formula	symmetry	case	measured	theory	remark	result
SiSn	R3m, #160	-	-	PET-MAD-S 1.6 (machine-learned potential)	-	formation energy from the elements 0.20 eV/atom
HfSi3C4	R3m, #160	on the lattice of TiSi3C4	-	PBEsol	-	lowest zone-center optical phonon frequency (negative if imaginary) 11.87 cm⁻¹
FeSeS	Pmn21	-	-	PBE	-	lowest zone-center optical phonon frequency (negative if imaginary) 150.0 cm⁻¹
SiGa	F-43m, #216	-	-	RPBE	-	mean atomic volume 23.8 Å^3/atom
TiVC2	R-3m	-1% biaxial strain in the (11-20) plane	-	PET-OMAD-S (machine-learned potential)	-	mean atomic volume 9.1 Å^3/atom
alpha-Al2O3	R-3c	-	-	PBEsol	-	ΔE (vs. Cmc21 phase) -135.5 meV atom⁻¹
GaAlSb2	Pmc21, #26	-	-	PBE+D3	-	directionally averaged hole effective mass (harmonic mean) 0.118 m_0
BaCaHf2O6	P4/mmm, #123	at 5 GPa	-	GLLB-SC	-	effective mass of electrons 0.57 m_0
AlCu	P63/mmc	-	AlCu (η2, C2/m): formation enthalpy = -39.9 kJ/mol	rVV10	-	formation energy from the elements -0.04 eV/atom
Hf2Pt2Se3S5	-	sheet, +0.75% biaxial strain in its plane	-	r²SCAN+rVV10	-	EA 4.81 eV
W2Se3Te	Cm, #8	-	-	rVV10	doubtful	effective mass of electrons 0.51 m_0
VNb2TaO8	P2/m	+2% uniaxial strain along [100]	-	MACE-MPA-0 (machine-learned potential)	-	strain energy per atom 1.516 meV atom⁻¹; uniaxial stress σ (positive in tension) 2.040 GPa